Relaxed structures from a DFT study of In on P's site near the interface of Al2O3 on In-terminated InP(001)

They can include metastable forms and reference structures, such as a clean host or a free molecule. Learned potentials proposed many of the starting structures, and made any amorphous part.

A periodic cell (Al116H4In113O196P95), relaxed in HSE06:
524
Lattice="11.8136 11.8136 0 -11.8136 11.8136 0 0.3338 0.4991 31.6408" pbc="T T T"
In -2.936 2.987 0.043
In -5.394 5.71 0.007
O -3.924 10.814 0.099
O 7.849 10.793 0.108
In -11.293 11.894 0.051
In 0.519 11.906 0.09
In -2.799 14.868 0.146
In 2.716 3.26 0.209
In -0.34 6.259 0.183
In 2.749 15.125 0.233
In -0.318 18.129 0.168
In -5.725 11.831 0.43
In 6.032 11.788 0.438
In -2.893 9.207 0.899
In 8.921 9.212 0.906
In 2.89 8.986 1.018
In -8.863 9.087 0.971
P -7.156 16.471 1.425
P -1.728 4.64 1.567
P 4.506 16.564 1.567
P 7.372 13.548 1.685
P -4.34 13.553 1.696
P -1.511 16.467 1.701
P 1.484 1.669 1.776
P -4.525 7.496 1.772
P 7.324 7.474 1.784
P 1.546 13.509 1.821
P 1.365 19.243 1.846
P -1.153 10.713 1.885
P 10.622 10.769 1.861
P 1.376 7.258 1.982
P 4.504 10.576 2.039
P -7.28 10.662 2.038
In -0.171 3.198 2.952
In 3.454 6.011 3.141
In -5.833 15.062 3.126
In 5.887 15.072 3.137
In -2.809 12.093 3.215
In 8.939 12.113 3.2
In 0.021 15.009 3.186
In 3.06 17.899 3.224
In -3 6.101 3.263
In -2.941 17.916 3.261
In 0.049 20.941 3.313
In -5.849 9.015 3.362
In 0.039 9.048 3.372
In 6.008 9.016 3.373
In 2.968 12.119 3.387
In -8.87 12.176 3.372
In 1.374 4.729 4.536
P -1.484 1.801 4.699
P -4.465 4.644 4.74
P -4.33 10.597 4.688
P 7.497 10.589 4.707
P -7.259 13.619 4.713
P 4.522 13.585 4.742
P 1.543 16.446 4.691
P -4.408 16.465 4.747
P -1.441 19.417 4.726
P -7.4 7.61 4.783
P -1.51 7.583 4.772
P 4.483 7.62 4.821
P -10.268 10.591 4.792
P 1.538 10.551 4.806
P -1.433 13.59 4.754
In 0.035 0.335 6.145
In -2.947 3.217 6.216
In -5.886 6.145 6.231
In 6.031 6.186 6.248
In -2.927 9.119 6.218
In 8.962 9.14 6.208
In -5.816 12.068 6.172
In 0.029 12.068 6.211
In 5.984 12.052 6.186
In -2.91 15.028 6.235
In 3.001 15.009 6.217
In 0.081 17.956 6.172
In 3.258 3.33 6.28
In -8.814 9.129 6.267
In 2.978 9.097 6.294
In -0.039 6.163 6.363
P 1.55 1.862 7.585
P -4.425 7.659 7.694
P 7.485 7.685 7.706
P -7.322 10.637 7.682
P -1.446 10.593 7.695
P 4.499 10.594 7.696
P 10.421 10.646 7.668
P -4.379 13.542 7.705
P 1.524 13.532 7.691
P 7.42 13.533 7.702
P -1.408 16.507 7.682
P 4.455 16.489 7.707
P 1.512 19.447 7.696
P -1.546 4.692 7.774
P 4.586 4.784 7.812
P 1.479 7.676 7.776
In 0.037 3.241 9.146
In -8.824 12.144 9.107
In 0.047 20.957 9.148
In -2.975 6.201 9.214
In 2.982 6.206 9.207
In -5.882 9.14 9.176
In 5.97 9.129 9.179
In 0.016 9.16 9.219
In -2.902 12.067 9.179
In 3.003 12.065 9.169
In 8.922 12.076 9.164
In -5.798 15.029 9.223
In 0.051 15.016 9.164
In 5.944 15.021 9.171
In -2.858 18.002 9.162
In 2.992 17.975 9.169
P -1.408 1.738 10.638
P 1.499 4.717 10.646
P -7.339 7.63 10.644
P 7.451 10.598 10.649
P -10.3 10.65 10.601
P -7.346 13.575 10.635
P 4.466 13.553 10.646
P 1.504 16.519 10.644
P -1.448 7.647 10.672
P 4.504 7.642 10.665
P -4.387 10.594 10.652
P 1.504 10.63 10.671
P -1.417 13.541 10.654
P -4.33 16.541 10.66
P 7.39 16.514 10.669
P -1.398 19.472 10.654
In 2.956 20.928 12.045
In -2.886 3.241 12.088
In 2.981 3.243 12.095
In -2.926 9.11 12.136
In 2.966 9.097 12.08
In 8.912 9.107 12.12
In -5.845 12.106 12.099
In 5.983 12.102 12.101
In 11.854 12.076 12.146
In 2.98 15.041 12.097
In -2.864 15.053 12.114
In 0.032 6.175 12.155
In 5.992 6.178 12.152
In 0.036 12.08 12.179
In 0.054 17.989 12.153
In 5.949 17.99 12.165
P -7.36 10.576 13.473
P 4.466 10.575 13.482
P 1.497 1.806 13.589
P -1.426 4.672 13.63
P 4.482 4.681 13.581
P 7.5 7.616 13.649
P 1.511 7.664 13.628
P -1.477 10.581 13.625
P 10.352 10.584 13.611
P -4.361 13.605 13.562
P 1.498 13.622 13.608
P 7.459 13.603 13.564
P -1.405 16.494 13.639
P 4.461 16.486 13.597
P 1.519 19.493 13.619
P -4.339 7.61 13.653
In -8.79 12.086 14.912
In 3.03 12.082 14.918
In 2.994 6.136 15.045
In -5.847 9.194 14.966
In 5.981 9.192 14.966
In 2.986 17.958 15.048
In -0.054 9.058 15.117
In -2.919 12.129 15.066
In 8.904 12.127 15.059
In -5.876 15.013 15.068
In 5.939 15.01 15.068
In -0.05 20.877 15.113
In 0.018 3.22 15.165
In -2.868 6.1 15.171
In 0.025 15.038 15.181
In -2.858 17.916 15.173
P 4.601 7.602 16.433
P 1.403 10.761 16.376
P -7.174 13.304 16.447
P 4.596 19.418 16.437
P 1.402 22.582 16.376
P -4.554 10.787 16.467
P 7.269 10.789 16.465
P 4.642 13.303 16.452
P 1.557 4.712 16.592
P -1.425 13.488 16.642
P 10.389 13.489 16.64
P -4.388 16.41 16.631
P 7.421 16.409 16.634
P 1.559 16.533 16.601
P -1.325 7.472 16.731
P -1.318 19.291 16.731
In 2.95 9.121 17.441
In 2.949 20.943 17.44
In -3.021 9.124 17.527
In 8.799 9.127 17.528
In -8.781 14.754 17.654
In 3.037 14.758 17.655
In -5.514 6.443 17.963
In 6.304 6.443 17.96
In 0.295 0.461 18.167
In 0.298 12.271 18.164
In -2.999 14.804 18.161
In 8.812 14.802 18.16
O 1.481 7.953 18.363
O 1.48 19.773 18.359
In 0.47 6.167 18.467
In -5.781 12.164 18.461
In 6.033 12.164 18.462
In 0.47 17.987 18.467
O -4.536 8.114 18.591
O 7.282 8.114 18.588
O 1.487 2.039 18.774
O 1.489 13.851 18.769
O -4.058 13.215 19.143
O 7.753 13.217 19.148
O -7.405 15.12 19.157
O 4.412 15.12 19.161
H -2.243 4.048 19.294
O -9.133 10.133 19.306
O 2.683 10.127 19.307
H -2.244 15.868 19.293
O -3.199 10.222 19.35
O 8.614 10.224 19.352
O 3.333 5.968 19.677
O 3.333 17.781 19.678
Al 1.307 20.814 19.749
Al 1.308 8.995 19.752
O 5.628 10.25 19.811
O -6.186 10.251 19.814
O -7.509 12.483 19.751
O 4.306 12.481 19.756
O 0.659 4.587 19.909
Al -4.689 9.288 19.92
Al 7.125 9.288 19.916
O 0.659 16.399 19.904
Al 4.558 4.808 20.004
O -0.394 9.341 20.013
Al 4.558 16.622 20.008
O -5.786 17.632 19.954
O 6.028 17.63 19.957
O -0.394 21.157 20.012
O -0.312 11.786 20.075
O 11.497 11.791 20.078
Al 1.088 2.912 20.24
Al 1.09 14.725 20.235
Al -1.732 10.64 20.324
Al 10.08 10.644 20.326
Al -7.847 10.834 20.324
Al 3.967 10.831 20.325
O -0.123 6.928 20.619
O -0.125 18.741 20.615
Al -7.465 14.032 20.744
Al 4.348 14.032 20.746
O -0.436 2.457 21.01
Al -3.882 13.219 20.956
Al 7.928 13.222 20.961
O -0.433 14.265 21.006
O 2.238 8.309 21.102
O -5.595 13.976 21.12
O 6.217 13.979 21.129
O 2.237 20.123 21.097
O 2.561 2.915 21.228
Al 3.039 6.781 21.152
O 2.561 14.728 21.225
Al 3.038 18.595 21.152
O -2.318 12.245 21.331
O 9.491 12.248 21.335
Al 0.391 5.48 21.397
O -4.692 8.214 21.379
O 7.121 8.214 21.375
Al 0.392 17.292 21.39
Al -5.656 6.697 21.532
Al 6.158 6.696 21.53
Al -0.875 8.323 21.499
Al -0.875 20.137 21.495
O -2.28 9.522 21.596
O -7.098 15.808 21.586
O 4.712 15.809 21.591
O -2.28 21.335 21.596
O -3.314 14.854 21.694
O 8.496 14.858 21.702
Al -0.473 12.593 21.788
Al 11.335 12.599 21.794
O -8.664 10.632 21.982
O 3.153 10.627 21.986
Al -1.593 3.24 22.138
O 2.058 5.625 22.137
O 4.498 6.881 22.136
O -4.542 11.944 22.137
O 7.268 11.946 22.143
Al -1.59 15.048 22.134
Al -5.156 15.466 22.121
Al 6.657 15.469 22.13
O 2.055 17.437 22.134
O 4.496 18.69 22.135
O -7.572 12.961 22.337
O 4.24 12.964 22.34
O -0.941 4.873 22.406
O -0.937 16.682 22.398
O -10.611 12.7 22.545
O 1.207 12.697 22.543
O -4.935 17.232 22.54
O 6.872 17.236 22.548
Al 3.017 4.055 22.592
O -1.984 7.37 22.631
Al 2.128 9.235 22.628
Al 3.017 15.868 22.589
O -1.987 19.181 22.624
Al 2.128 21.051 22.621
Al -3.377 8.548 22.674
O 0.311 9.029 22.683
Al -3.38 20.36 22.67
O 0.31 20.842 22.68
Al -5.897 12.865 22.807
Al 5.913 12.867 22.813
Al -2.895 11.5 23.003
Al 8.914 11.5 23.007
Al -8.996 12.117 22.991
Al 2.82 12.113 22.991
O -0.998 11.438 23.194
O 10.811 11.439 23.195
O -0.881 14.093 23.449
O -0.888 2.279 23.45
O -5.354 14.466 23.565
O 6.455 14.465 23.575
Al -1.619 17.818 23.644
Al -1.624 6.008 23.657
O 1.564 3.701 23.765
O 2.851 8.076 23.784
O -3.305 9.963 23.849
O 8.5 9.959 23.847
O 1.567 15.509 23.761
O 2.855 19.895 23.774
O 4.101 4.724 23.869
O 4.098 16.534 23.874
Al 0.982 2.016 23.952
Al 3.777 6.536 23.971
O -4.24 7.691 24.022
Al -0.078 10.198 23.975
Al 0.984 13.825 23.951
Al 3.778 18.351 23.978
O -4.249 19.498 24.015
Al -0.079 22.013 23.971
Al -4.659 6.008 24.25
O 1.751 10.301 24.234
O -3.033 12.902 24.154
O 8.776 12.899 24.163
Al -4.631 17.807 24.237
O 1.75 22.122 24.225
O -2.946 5.184 24.45
O -2.934 16.987 24.439
O -9.068 13.018 24.54
O 2.744 13.005 24.544
O -0.146 6.334 24.602
O -5.711 12.229 24.581
O 6.095 12.227 24.59
O -0.149 18.15 24.593
Al -4.535 13.531 24.79
Al 7.273 13.526 24.801
O 5.282 18.651 24.846
Al 1.134 5.08 24.869
O 5.269 6.817 24.863
Al 1.13 16.895 24.856
Al -1.579 13.44 25.105
Al 10.228 13.444 25.113
Al 2.362 8.941 25.25
Al 2.365 20.762 25.236
Al -3.67 8.944 25.286
Al 8.133 8.939 25.282
O 0.201 1.414 25.412
O 2.571 5.926 25.387
O -0.85 9.549 25.414
O 0.205 13.218 25.412
Al 4.982 16.316 25.383
Al -6.826 16.364 25.388
O -5.083 16.558 25.409
O 6.716 16.551 25.408
O 2.558 17.752 25.371
O -0.857 21.363 25.407
O -5.481 9.561 25.588
O 6.321 9.553 25.584
O -2.407 19.388 25.748
O -2.401 7.575 25.755
Al -3.362 4.121 25.896
Al -0.488 7.746 25.878
Al -3.351 15.929 25.895
Al -0.49 19.562 25.867
O -1.66 3.313 25.985
Al 5.373 8.147 26.048
Al -6.433 8.156 26.043
O -1.653 15.12 25.98
Al -5.765 11.236 26.058
Al 6.044 11.227 26.063
Al -8.158 13.199 26.057
Al 3.646 13.17 26.064
O 4.561 14.736 26.13
O -7.247 14.77 26.128
O -4.034 14.295 26.233
O 7.774 14.297 26.241
O 3.697 20.546 26.345
O 1.208 8.293 26.384
O 3.693 8.723 26.362
O 0.993 16.08 26.44
O 1.209 20.111 26.367
O 1 4.265 26.452
O -2.117 12.267 26.494
O 9.685 12.272 26.507
O -7.273 11.812 26.742
O 4.531 11.785 26.752
O -3.249 9.71 26.891
O 8.553 9.711 26.884
Al -1.574 10.505 26.887
Al 10.23 10.507 26.875
Al 0.721 0.963 26.991
O 4.472 5.313 27.013
Al 0.712 12.769 26.995
O 4.443 17.107 26.985
Al 2.587 5.07 27.141
Al 2.572 16.88 27.128
Al -0.438 3.577 27.241
O -0.753 6.522 27.206
Al -2.517 6.632 27.237
O -5.286 7.436 27.238
O 6.533 7.449 27.242
O 0.215 11.158 27.249
Al -0.438 15.39 27.242
O -0.751 18.345 27.202
Al -2.514 18.451 27.233
O 0.218 22.976 27.227
O -9.454 13.237 27.301
O 2.354 13.213 27.31
O -3.221 5.045 27.432
O -4.906 12.076 27.41
O 6.895 12.074 27.415
O -3.195 16.855 27.428
Al -3.416 13.091 27.589
Al 8.376 13.1 27.604
Al 2.571 8.064 27.75
Al 2.569 19.878 27.725
Al -7.026 15.447 27.887
Al 4.752 15.426 27.884
O -0.306 1.979 28.04
O -0.298 13.796 28.048
O 1.9 6.406 28.11
O 1.898 18.222 28.096
Al -4.167 8.848 28.25
Al 7.63 8.851 28.245
Al 5.508 18.119 28.243
Al 5.535 6.315 28.262
O 3.048 3.779 28.36
O -1.018 9.412 28.423
O 3.018 15.58 28.353
O -1.023 21.23 28.405
O 4.132 7.526 28.543
Al 5.347 12.14 28.54
Al -6.449 12.165 28.533
O 4.126 19.343 28.517
Al 0.247 6.119 28.563
O -5.731 9.664 28.625
O 6.063 9.673 28.638
O -6.953 13.88 28.624
O 4.834 13.859 28.628
O -5.672 16.429 28.639
O 6.091 16.421 28.613
Al 0.248 17.937 28.559
O -2.989 7.464 28.66
O -3.273 14.481 28.74
O -2.995 19.281 28.655
Al 0.397 22.157 28.748
O -0.171 4.416 28.819
Al 0.392 10.35 28.777
O 8.484 14.493 28.767
O -0.156 16.232 28.819
O 1.989 21.322 28.822
O 1.98 9.503 28.86
Al -8.775 13.73 28.929
Al 3.026 13.702 28.94
Al -3.941 16.056 28.894
Al 7.81 16.07 28.884
O -2.612 12.122 29.044
O 9.181 12.138 29.058
O -8.144 11.934 29.33
O 3.655 11.909 29.357
Al -1.158 13.021 29.424
Al 10.659 13.003 29.41
Al -6.658 8.53 29.548
Al 5.15 8.534 29.572
Al -1.812 8.386 29.677
O 8.463 9.543 29.738
Al -1.822 20.212 29.663
O -0.345 7.096 29.822
O -3.345 9.533 29.754
O -0.343 18.925 29.811
O -5.739 7.061 29.923
O 6.112 7.083 29.92
Al -8.798 10.478 29.939
O -0.025 11.695 29.912
O -0.029 23.494 29.884
Al 3.001 10.463 29.994
Al -3.785 11.197 29.983
Al 8.01 11.199 29.989
O -5.381 12.022 30.021
O 6.412 12.015 30.026
O 1.704 2.141 30.121
Al 0.525 3.472 30.175
O 1.719 13.937 30.151
Al 0.563 15.289 30.172
O -3.79 4.827 30.586
O -3.651 16.637 30.59
O -0.949 2.465 30.703
O 4.139 9.319 30.736
O -7.653 9.352 30.693
O -0.916 14.293 30.721
H -7.573 14.806 30.837
H 4.264 14.852 30.855
O 1.247 4.707 31.208
O 1.272 16.529 31.2
O -1.441 8.437 31.429
O -9.718 10.782 31.394
O -1.471 20.243 31.419
O 2.086 10.764 31.461
In -4.948 18.027 31.602
